Relaxed structures from a DFT study of W substituting for Ni at the Σ5 (210)[001] symmetric tilt grain boundary in fluorite NiSi2

They can include metastable forms and reference structures, such as a clean host or a free molecule. Learned potentials proposed many of the starting structures, and made any amorphous part.

A slab (Ni83Si168W), relaxed in r2SCAN with the first 42 atoms held:
252
Lattice="10.7722 0 0 5.3861 12.0437 0 0 0 38.74" pbc="T T F"
Si 4.012 5.509 17.195
Si 6.872 5.541 17.186
Si 9.374 5.605 17.165
Si 12.158 5.59 17.237
Si 12.091 11.531 17.195
Si 6.681 11.626 17.165
Si 9.465 11.612 17.237
Si 14.951 11.562 17.186
Ni 5.518 3.776 17.561
Ni 10.69 3.77 17.592
Ni 7.997 9.792 17.592
Ni 13.597 9.798 17.561
Si 9.658 1.778 18.172
Si 6.965 7.8 18.172
Si 6.601 1.78 18.279
Si 3.908 7.803 18.279
Si 2.777 2.06 18.673
Si 10.856 8.082 18.673
Si 12.164 4.05 19.293
Si 4.039 4.059 19.288
Ni 2.717 5.968 19.281
Si 9.471 10.072 19.293
Si 12.118 10.081 19.288
Ni 10.796 11.989 19.281
Si 9.286 4.133 19.361
Si 6.593 10.155 19.361
Si 6.804 3.947 19.474
Si 14.883 9.969 19.474
Ni 10.624 0.05 19.753
Ni 7.931 6.073 19.753
Si 1.223 1.742 20.458
Si 4.324 1.721 20.476
Ni 6.716 1.801 20.549
Si 9.167 1.834 20.487
Si 12.403 7.743 20.476
Ni 4.023 7.823 20.549
Si 9.302 7.764 20.458
Si 6.474 7.856 20.487
Ni 10.736 3.636 21.116
Ni 8.043 9.658 21.116
Ni 5.267 3.76 21.173
Ni 13.346 9.782 21.173
Si 9.435 1.342 6.211
Si 1.425 1.401 6.339
Si 6.646 7.737 6.45
Si 9.04 8.166 6.77
Ni 8.05 6.074 7.082
Ni 5.487 11.705 7.107
Si 4.201 4.115 7.534
Si 6.665 4.188 7.525
Si 9.372 4.314 7.451
Si 7.073 10.01 7.477
Si 14.583 10.125 7.531
Si 12.114 10.205 7.639
Ni 9.519 10.197 7.691
Ni 2.818 2.264 8.093
Ni 8.01 2.323 8.116
W 10.757 2.393 8.093
Ni 10.892 8.309 8.197
Ni 5.247 8.351 8.165
Si 4.121 0.41 8.547
Si 3.919 6.452 8.522
Si 6.66 0.504 8.566
Si 1.484 0.441 8.731
Si 9.338 0.412 8.666
Si 9.492 6.577 8.747
Si 12.207 6.552 8.7
Si 6.656 6.584 8.761
Ni 10.796 4.818 9.412
Ni 5.401 4.796 9.49
Ni 8.079 10.771 9.517
Ni 13.415 10.829 9.527
Si 4.069 2.963 9.867
Si 6.734 2.97 9.887
Si 1.52 3.101 9.875
Si 6.683 8.982 9.888
Si 9.489 9.022 9.87
Si 14.791 9.029 9.934
Si 9.32 3.05 9.969
Si 12.143 8.963 9.953
Ni 5.383 1.164 10.494
Ni 10.782 1.192 10.519
Ni 8.091 7.223 10.539
Ni 13.514 7.208 10.578
Si 9.442 5.428 11.135
Si 12.146 5.438 11.13
Si 4.058 5.43 11.17
Si 6.741 5.442 11.173
Si 9.454 11.439 11.165
Si 6.736 11.457 11.165
Si 12.099 11.461 11.198
Si 14.819 11.464 11.168
Ni 2.72 3.624 11.771
Ni 8.067 3.622 11.76
Ni 10.8 9.627 11.788
Ni 5.397 9.655 11.753
Si 1.355 1.832 12.294
Si 4.067 1.812 12.291
Si 6.724 1.801 12.282
Si 9.443 1.817 12.304
Si 4.066 7.84 12.323
Si 9.428 7.85 12.318
Si 12.148 7.829 12.336
Si 6.745 7.851 12.312
Ni 10.79 6.054 12.94
Ni 8.085 0.045 12.973
Ni 2.717 0.05 12.957
Ni 5.399 6.061 12.976
Si 6.733 4.26 13.534
Si 9.448 4.262 13.516
Si 6.76 10.291 13.521
Si 14.812 10.279 13.526
Si 4.054 4.253 13.572
Si 12.133 4.254 13.563
Si 9.438 10.278 13.565
Si 12.135 10.268 13.582
Ni 5.409 2.427 14.072
Ni 10.776 2.443 14.082
Ni 8.078 8.473 14.096
Ni 13.493 8.451 14.1
Si 1.378 0.691 14.747
Si 9.424 0.664 14.743
Si 6.736 6.684 14.747
Si 9.454 6.71 14.743
Si 4.037 0.68 14.776
Si 6.756 0.653 14.756
Si 4.062 6.671 14.759
Si 12.115 6.694 14.77
Ni 8.101 4.902 15.278
Ni 5.402 10.927 15.275
Ni 2.7 4.897 15.364
Ni 10.778 10.925 15.365
Si 4.078 3.056 15.941
Si 6.771 3.055 15.857
Si 9.426 3.093 15.853
Si 12.103 3.086 15.948
Si 4.084 9.079 15.866
Si 6.726 9.12 15.858
Si 12.155 9.081 15.948
Si 9.411 9.11 15.952
Ni 2.687 1.306 16.555
Ni 8.096 1.274 16.567
Ni 5.406 7.293 16.567
Ni 10.766 7.327 16.55
Si 12.158 5.447 21.506
Si 4.002 5.647 21.487
Si 9.465 11.47 21.507
Si 12.081 11.669 21.487
Si 9.384 5.471 21.585
Si 6.69 11.493 21.585
Si 6.712 5.463 21.666
Si 14.792 11.484 21.666
Ni 2.716 1.214 22.196
Ni 10.796 7.235 22.195
Ni 8.157 1.227 22.425
Ni 5.464 7.249 22.424
Si 1.356 3.009 22.842
Si 6.722 3.003 22.782
Si 9.435 9.031 22.841
Si 14.801 9.025 22.782
Si 4.017 3.03 22.876
Si 9.464 3.024 22.933
Si 6.771 9.046 22.933
Si 12.096 9.052 22.877
Ni 8.105 4.829 23.441
Ni 2.673 4.864 23.363
Ni 5.412 10.851 23.442
Ni 10.752 10.886 23.363
Si 1.39 0.593 24.016
Si 4.038 0.617 24.006
Si 9.469 6.615 24.015
Si 12.117 6.638 24.006
Si 6.737 0.588 24.078
Si 9.473 0.588 24.109
Si 4.044 6.61 24.078
Si 6.78 6.61 24.109
Ni 5.388 2.391 24.643
Ni 13.467 8.413 24.643
Ni 10.851 2.385 24.69
Ni 8.158 8.407 24.69
Si 4.049 4.209 25.194
Si 6.74 4.177 25.231
Si 9.461 4.187 25.241
Si 12.161 4.215 25.22
Si 6.768 10.209 25.241
Si 9.469 10.237 25.22
Si 12.128 10.231 25.195
Si 14.819 10.199 25.232
Ni 10.804 6 25.789
Ni 8.111 12.021 25.789
Ni 5.393 5.974 25.868
Ni 13.473 11.996 25.869
Si 4.073 1.764 26.445
Si 12.152 7.786 26.445
Si 1.395 1.752 26.467
Si 6.738 1.772 26.458
Si 9.445 1.751 26.451
Si 4.044 7.793 26.457
Si 6.752 7.773 26.451
Si 9.474 7.774 26.467
Ni 8.097 3.546 27.008
Ni 2.747 3.572 27.003
Ni 5.404 9.567 27.008
Ni 10.826 9.594 27.003
Si 9.425 5.376 27.586
Si 12.163 5.381 27.58
Si 6.732 11.398 27.586
Si 9.47 11.402 27.58
Si 6.749 5.334 27.677
Si 4.07 5.357 27.677
Si 12.149 11.379 27.678
Si 14.828 11.356 27.677
Ni 10.786 1.115 28.19
Ni 5.41 1.153 28.22
Ni 8.092 7.136 28.19
Ni 13.489 7.175 28.219
Si 1.338 2.93 28.801
Si 9.417 8.952 28.801
Si 4.052 2.938 28.888
Si 9.452 2.907 28.852
Si 6.759 8.928 28.852
Si 12.131 8.959 28.888
Si 6.771 2.961 28.96
Si 4.078 8.983 28.959
Ni 10.788 4.745 29.22
Ni 8.095 10.767 29.22
Ni 5.403 4.736 29.41
Ni 13.482 10.758 29.41
Si 3.986 0.483 29.995
Si 6.826 0.523 30.02
Si 4.133 6.545 30.02
Si 12.065 6.505 29.995
Si 9.499 0.484 30.104
Si 6.806 6.506 30.104
Si 1.239 0.376 30.211
Si 9.318 6.398 30.211
Ni 2.582 2.246 30.548
Ni 10.662 8.268 30.548
Ni 8.194 2.317 30.626
Ni 5.501 8.338 30.626
Si 9.597 4.093 31.178
Si 12.044 4.107 31.16
Si 6.904 10.115 31.178
Si 9.351 10.129 31.16
Si 4.049 4.033 31.253
Si 12.128 10.054 31.253
Ni 2.701 5.896 31.625
Ni 10.78 11.918 31.625
Si 6.53 1.864 32.074
Si 3.837 7.886 32.074
Si 4.157 1.767 32.236
Si 12.236 7.789 32.236

A slab (Ni83Si168W), relaxed in r2SCAN with the first 42 atoms held:
252
Lattice="10.7722 0 0 5.3861 12.0437 0 0 0 38.74" pbc="T T F"
Si 4.012 5.509 17.195
Si 6.872 5.541 17.186
Si 9.374 5.605 17.165
Si 12.158 5.59 17.237
Si 12.091 11.531 17.195
Si 6.681 11.626 17.165
Si 9.465 11.612 17.237
Si 14.951 11.562 17.186
Ni 5.518 3.776 17.561
Ni 10.69 3.77 17.592
Ni 7.997 9.792 17.592
Ni 13.597 9.798 17.561
Si 9.658 1.778 18.172
Si 6.965 7.8 18.172
Si 6.601 1.78 18.279
Si 3.908 7.803 18.279
Si 2.777 2.06 18.673
Si 10.856 8.082 18.673
Si 12.164 4.05 19.293
Si 4.039 4.059 19.288
Ni 2.717 5.968 19.281
Si 9.471 10.072 19.293
Si 12.118 10.081 19.288
Ni 10.796 11.989 19.281
Si 9.286 4.133 19.361
Si 6.593 10.155 19.361
Si 6.804 3.947 19.474
Si 14.883 9.969 19.474
Ni 10.624 0.05 19.753
Ni 7.931 6.073 19.753
Si 1.223 1.742 20.458
Si 4.324 1.721 20.476
Ni 6.716 1.801 20.549
Si 9.167 1.834 20.487
Si 12.403 7.743 20.476
Ni 4.023 7.823 20.549
Si 9.302 7.764 20.458
Si 6.474 7.856 20.487
Ni 10.736 3.636 21.116
Ni 8.043 9.658 21.116
Ni 5.267 3.76 21.173
Ni 13.346 9.782 21.173
Si 9.482 1.649 6.443
Si 6.779 7.715 6.587
Si 9.294 7.957 6.707
Si 1.052 2.08 6.787
W 8.186 5.754 6.873
Ni 5.428 11.952 7.135
Si 10.032 3.992 7.319
Si 7.018 10.161 7.444
Si 6.364 4.147 7.479
Ni 9.434 10.079 7.646
Si 12.162 10.208 7.63
Si 14.7 10.203 7.552
Ni 12.345 4.146 7.736
Si 3.971 4.153 7.678
Ni 8.034 2.504 8.051
Ni 2.854 2.181 8.246
Ni 10.976 8.285 8.24
Ni 5.348 8.394 8.172
Si 4.154 0.325 8.542
Si 6.7 0.583 8.552
Si 12.226 6.405 8.556
Si 4.015 6.565 8.643
Si 9.394 0.617 8.747
Si 1.422 0.498 8.8
Si 6.763 6.501 8.765
Si 9.497 6.54 8.795
Ni 5.349 4.824 9.507
Ni 10.785 4.754 9.48
Ni 8.074 10.771 9.514
Ni 13.468 10.923 9.489
Si 9.488 9.004 9.844
Si 1.417 2.986 9.881
Si 6.738 3.006 9.88
Si 9.41 2.986 9.881
Si 6.725 8.989 9.903
Si 14.813 9.067 9.912
Si 4.077 2.963 9.97
Si 12.18 9.061 9.964
Ni 5.436 1.164 10.505
Ni 13.496 7.221 10.516
Ni 10.784 1.202 10.557
Ni 8.098 7.224 10.568
Si 9.439 5.413 11.146
Si 12.159 5.437 11.139
Si 9.47 11.451 11.145
Si 4.027 5.447 11.193
Si 6.752 5.43 11.165
Si 6.736 11.442 11.167
Si 12.122 11.455 11.191
Si 14.839 11.463 11.185
Ni 8.081 3.611 11.74
Ni 2.719 3.627 11.797
Ni 5.393 9.637 11.757
Ni 10.797 9.645 11.791
Si 1.355 1.838 12.322
Si 4.079 1.803 12.293
Si 6.75 1.799 12.295
Si 9.437 1.827 12.318
Si 4.057 7.828 12.302
Si 6.752 7.849 12.325
Si 12.143 7.828 12.297
Si 9.441 7.86 12.326
Ni 2.72 0.049 12.949
Ni 10.796 6.055 12.943
Ni 8.093 0.032 12.979
Ni 5.405 6.055 12.968
Si 6.739 4.245 13.52
Si 9.449 4.258 13.51
Si 6.764 10.287 13.516
Si 14.817 10.271 13.53
Si 4.059 4.246 13.582
Si 12.132 4.255 13.57
Si 9.441 10.282 13.567
Si 12.134 10.269 13.584
Ni 5.415 2.417 14.078
Ni 10.771 2.45 14.1
Ni 13.488 8.439 14.079
Ni 8.085 8.479 14.106
Si 1.378 0.692 14.744
Si 9.427 0.663 14.745
Si 6.737 6.689 14.739
Si 9.458 6.711 14.739
Si 6.759 0.646 14.758
Si 4.039 0.672 14.775
Si 4.065 6.666 14.753
Si 12.116 6.69 14.772
Ni 8.097 4.906 15.268
Ni 5.408 10.926 15.274
Ni 2.703 4.897 15.37
Ni 10.782 10.92 15.371
Si 4.08 3.053 15.94
Si 6.774 3.057 15.857
Si 9.42 3.1 15.858
Si 4.08 9.077 15.857
Si 6.73 9.119 15.86
Si 12.158 9.075 15.942
Si 12.103 3.087 15.953
Si 9.412 9.11 15.956
Ni 2.688 1.305 16.553
Ni 8.097 1.273 16.567
Ni 5.404 7.294 16.562
Ni 10.767 7.325 16.551
Si 12.158 5.448 21.507
Si 4.002 5.647 21.488
Si 9.465 11.47 21.507
Si 12.082 11.669 21.488
Si 9.383 5.471 21.585
Si 6.691 11.493 21.585
Si 6.713 5.463 21.666
Si 14.792 11.485 21.666
Ni 2.716 1.215 22.196
Ni 10.796 7.237 22.196
Ni 8.158 1.229 22.425
Ni 5.465 7.25 22.425
Si 1.356 3.01 22.842
Si 6.722 3.005 22.783
Si 9.435 9.032 22.843
Si 14.801 9.026 22.783
Si 4.017 3.032 22.877
Si 9.464 3.026 22.934
Si 6.771 9.048 22.934
Si 12.096 9.054 22.877
Ni 8.105 4.831 23.443
Ni 2.673 4.866 23.364
Ni 5.412 10.853 23.442
Ni 10.752 10.888 23.364
Si 1.39 0.595 24.017
Si 4.038 0.619 24.007
Si 9.469 6.617 24.017
Si 12.117 6.641 24.007
Si 6.737 0.59 24.079
Si 9.474 0.591 24.11
Si 4.044 6.612 24.079
Si 6.78 6.612 24.11
Ni 5.388 2.393 24.644
Ni 13.467 8.415 24.644
Ni 10.851 2.387 24.691
Ni 8.158 8.409 24.692
Si 4.049 4.212 25.195
Si 6.74 4.18 25.233
Si 9.461 4.19 25.242
Si 12.162 4.218 25.221
Si 6.768 10.212 25.242
Si 9.469 10.24 25.221
Si 12.128 10.234 25.195
Si 14.82 10.202 25.233
Ni 10.804 6.003 25.79
Ni 8.111 12.025 25.79
Ni 5.394 5.977 25.87
Ni 13.473 11.999 25.869
Si 4.074 1.768 26.446
Si 12.153 7.789 26.447
Si 1.395 1.756 26.468
Si 6.738 1.775 26.459
Si 9.445 1.755 26.453
Si 4.045 7.797 26.459
Si 6.752 7.776 26.453
Si 9.475 7.777 26.469
Ni 8.097 3.549 27.01
Ni 2.747 3.575 27.005
Ni 5.404 9.571 27.01
Ni 10.826 9.597 27.004
Si 9.425 5.379 27.588
Si 12.163 5.385 27.582
Si 6.732 11.401 27.588
Si 9.47 11.406 27.582
Si 6.749 5.338 27.678
Si 4.07 5.361 27.679
Si 12.149 11.383 27.679
Si 14.828 11.359 27.678
Ni 10.786 1.118 28.192
Ni 5.41 1.157 28.221
Ni 8.093 7.14 28.192
Ni 13.489 7.179 28.221
Si 1.338 2.934 28.803
Si 9.417 8.956 28.803
Si 4.052 2.942 28.89
Si 9.452 2.911 28.854
Si 6.759 8.933 28.854
Si 12.131 8.963 28.89
Si 6.772 2.965 28.962
Si 4.079 8.987 28.961
Ni 10.789 4.749 29.222
Ni 8.096 10.771 29.222
Ni 5.403 4.74 29.412
Ni 13.482 10.762 29.412
Si 3.986 0.488 29.997
Si 6.827 0.527 30.022
Si 4.133 6.549 30.023
Si 12.065 6.51 29.997
Si 9.5 0.489 30.106
Si 6.806 6.51 30.106
Si 1.239 0.38 30.212
Si 9.318 6.402 30.213
Ni 2.583 2.251 30.55
Ni 8.194 2.321 30.628
Ni 5.501 8.343 30.628
Ni 10.662 8.272 30.55
Si 9.598 4.098 31.18
Si 12.044 4.112 31.162
Si 6.905 10.12 31.18
Si 9.351 10.134 31.162
Si 4.049 4.037 31.255
Si 12.128 10.059 31.255
Ni 2.702 5.9 31.627
Ni 10.781 11.922 31.627
Si 6.531 1.868 32.077
Si 3.837 7.89 32.077
Si 4.158 1.772 32.238
Si 12.237 7.794 32.238

A slab (Ni83Si168W), relaxed in r2SCAN with the first 42 atoms held:
252
Lattice="10.7722 0 0 5.3861 12.0437 0 0 0 38.74" pbc="T T F"
Si 4.012 5.509 17.195
Si 6.872 5.541 17.186
Si 9.374 5.605 17.165
Si 12.158 5.59 17.237
Si 12.091 11.531 17.195
Si 6.681 11.626 17.165
Si 9.465 11.612 17.237
Si 14.951 11.562 17.186
Ni 5.518 3.776 17.561
Ni 10.69 3.77 17.592
Ni 7.997 9.792 17.592
Ni 13.597 9.798 17.561
Si 9.658 1.778 18.172
Si 6.965 7.8 18.172
Si 6.601 1.78 18.279
Si 3.908 7.803 18.279
Si 2.777 2.06 18.673
Si 10.856 8.082 18.673
Si 12.164 4.05 19.293
Si 4.039 4.059 19.288
Ni 2.717 5.968 19.281
Si 9.471 10.072 19.293
Si 12.118 10.081 19.288
Ni 10.796 11.989 19.281
Si 9.286 4.133 19.361
Si 6.593 10.155 19.361
Si 6.804 3.947 19.474
Si 14.883 9.969 19.474
Ni 10.624 0.05 19.753
Ni 7.931 6.073 19.753
Si 1.223 1.742 20.458
Si 4.324 1.721 20.476
Ni 6.716 1.801 20.549
Si 9.167 1.834 20.487
Si 12.403 7.743 20.476
Ni 4.023 7.823 20.549
Si 9.302 7.764 20.458
Si 6.474 7.856 20.487
Ni 10.736 3.636 21.116
Ni 8.043 9.658 21.116
Ni 5.267 3.76 21.173
Ni 13.346 9.782 21.173
Si 7.057 8.226 6.349
Si 9.344 1.754 6.477
Si 11.708 2.171 6.784
Ni 10.732 0.072 7.095
Si 9.933 3.973 7.399
Si 8.902 9.241 7.387
Si 6.346 3.838 7.479
Si 6.577 10.268 7.521
Si 14.756 10.273 7.517
Si 3.952 4.23 7.649
Ni 12.237 4.26 7.632
Si 12.426 10.063 7.565
Ni 10.381 10.877 7.736
Ni 7.854 2.23 8.196
Ni 2.742 2.343 8.244
Ni 10.949 8.433 8.159
Ni 5.262 8.454 8.17
Si 6.827 6.887 8.42
Si 12.22 6.475 8.52
Si 6.583 0.376 8.629
Si 4.001 6.594 8.623
Si 1.433 0.538 8.728
Si 4.036 0.594 8.68
Si 9.646 6.743 8.675
Si 9.336 0.562 8.768
W 8.099 4.89 8.97
Ni 8.159 10.726 9.281
Ni 5.359 4.803 9.462
Ni 10.782 4.793 9.52
Ni 13.514 10.827 9.519
Si 6.599 2.907 9.932
Si 9.47 2.862 9.87
Si 1.371 3.034 9.917
Si 6.711 9.014 9.896
Si 9.528 9.014 9.947
Si 4.049 2.986 9.964
Si 4.04 9.009 9.955
Si 12.173 9.015 9.963
Ni 10.84 1.139 10.533
Ni 8.121 7.238 10.539
Ni 13.462 7.19 10.529
Ni 5.341 1.139 10.573
Si 6.801 11.392 11.093
Si 9.416 11.4 11.118
Si 12.145 5.428 11.174
Si 4.047 5.454 11.157
Si 6.692 5.491 11.165
Si 9.492 5.483 11.206
Si 12.121 11.448 11.171
Si 14.853 11.448 11.197
Ni 8.091 3.642 11.64
Ni 2.729 3.631 11.799
Ni 5.424 9.631 11.756
Ni 10.796 9.645 11.808
Si 1.366 1.828 12.313
Si 4.047 1.808 12.346
Si 6.742 1.819 12.288
Si 9.449 1.832 12.278
Si 4.05 7.83 12.302
Si 6.761 7.835 12.312
Si 9.437 7.85 12.339
Si 12.15 7.833 12.318
Ni 2.703 0.018 12.926
Ni 8.09 0.06 12.959
Ni 5.383 6.062 12.974
Ni 10.809 6.079 12.993
Si 6.748 4.256 13.478
Si 9.44 4.267 13.48
Si 6.754 10.283 13.535
Si 14.828 10.289 13.519
Si 4.056 4.252 13.59
Si 12.14 4.265 13.575
Si 9.44 10.281 13.583
Si 12.137 10.287 13.584
Ni 5.43 2.435 14.081
Ni 10.762 2.457 14.069
Ni 8.085 8.467 14.098
Ni 13.497 8.464 14.08
Si 1.366 0.688 14.728
Si 9.423 0.67 14.745
Si 6.731 6.682 14.74
Si 4.043 0.673 14.754
Si 6.764 0.653 14.76
Si 4.06 6.677 14.758
Si 9.455 6.711 14.767
Si 12.129 6.709 14.795
Ni 8.093 4.895 15.248
Ni 5.395 10.932 15.284
Ni 2.702 4.904 15.376
Ni 10.782 10.929 15.373
Si 4.087 3.063 15.938
Si 6.778 3.056 15.862
Si 9.421 3.097 15.851
Si 12.098 3.09 15.944
Si 4.083 9.081 15.864
Si 6.726 9.121 15.857
Si 12.158 9.084 15.943
Si 9.416 9.111 15.956
Ni 2.689 1.307 16.532
Ni 8.099 1.272 16.572
Ni 5.404 7.295 16.565
Ni 10.77 7.331 16.56
Si 12.157 5.448 21.508
Si 4.002 5.647 21.487
Si 9.464 11.47 21.507
Si 12.081 11.669 21.486
Si 9.383 5.472 21.586
Si 6.69 11.493 21.586
Si 6.712 5.463 21.666
Si 14.791 11.485 21.666
Ni 2.716 1.215 22.196
Ni 10.795 7.237 22.196
Ni 8.157 1.228 22.424
Ni 5.464 7.25 22.425
Si 1.356 3.01 22.843
Si 6.722 3.004 22.782
Si 9.435 9.032 22.842
Si 14.801 9.027 22.783
Si 4.016 3.032 22.877
Si 9.463 3.026 22.933
Si 6.771 9.048 22.933
Si 12.095 9.054 22.876
Ni 8.104 4.83 23.442
Ni 2.672 4.866 23.364
Ni 5.411 10.853 23.443
Ni 10.752 10.888 23.364
Si 1.389 0.595 24.016
Si 4.038 0.619 24.006
Si 9.468 6.617 24.016
Si 12.117 6.641 24.006
Si 6.737 0.59 24.078
Si 9.473 0.591 24.11
Si 4.044 6.612 24.078
Si 6.78 6.612 24.109
Ni 5.387 2.394 24.643
Ni 13.466 8.415 24.643
Ni 10.85 2.388 24.691
Ni 8.158 8.41 24.691
Si 4.049 4.212 25.195
Si 6.74 4.18 25.232
Si 9.46 4.19 25.241
Si 12.161 4.218 25.221
Si 6.768 10.212 25.241
Si 9.468 10.24 25.221
Si 12.128 10.234 25.195
Si 14.818 10.202 25.232
Ni 10.803 6.003 25.789
Ni 8.11 12.025 25.789
Ni 5.393 5.977 25.869
Ni 13.472 11.999 25.869
Si 4.073 1.768 26.445
Si 12.151 7.79 26.445
Si 1.395 1.756 26.468
Si 6.737 1.775 26.458
Si 9.444 1.755 26.452
Si 4.044 7.797 26.458
Si 6.751 7.777 26.452
Si 9.474 7.778 26.468
Ni 8.096 3.549 27.009
Ni 2.746 3.575 27.003
Ni 5.403 9.571 27.009
Ni 10.825 9.597 27.004
Si 9.424 5.38 27.587
Si 12.162 5.385 27.581
Si 6.731 11.401 27.587
Si 9.47 11.406 27.581
Si 6.748 5.338 27.677
Si 4.069 5.361 27.678
Si 12.148 11.383 27.678
Si 14.828 11.36 27.678
Ni 10.785 1.119 28.191
Ni 5.409 1.157 28.22
Ni 8.091 7.14 28.191
Ni 13.488 7.179 28.22
Si 1.337 2.934 28.802
Si 9.416 8.956 28.802
Si 4.051 2.942 28.889
Si 9.451 2.911 28.853
Si 6.758 8.933 28.853
Si 12.13 8.964 28.889
Si 6.77 2.965 28.96
Si 4.077 8.987 28.96
Ni 10.788 4.75 29.221
Ni 8.095 10.771 29.221
Ni 5.402 4.74 29.411
Ni 13.481 10.762 29.411
Si 3.985 0.488 29.996
Si 6.825 0.527 30.021
Si 4.132 6.549 30.021
Si 12.064 6.51 29.995
Si 9.498 0.489 30.105
Si 6.805 6.51 30.105
Si 1.238 0.38 30.211
Si 9.317 6.402 30.211
Ni 2.581 2.251 30.549
Ni 10.661 8.273 30.549
Ni 8.193 2.321 30.627
Ni 5.5 8.343 30.627
Si 9.596 4.098 31.179
Si 12.043 4.112 31.161
Si 6.904 10.12 31.179
Si 9.35 10.134 31.16
Si 4.048 4.038 31.254
Si 12.127 10.059 31.254
Ni 2.7 5.901 31.626
Ni 10.779 11.923 31.626
Si 6.528 1.869 32.075
Si 3.836 7.891 32.075
Si 4.156 1.772 32.237
Si 12.235 7.794 32.236
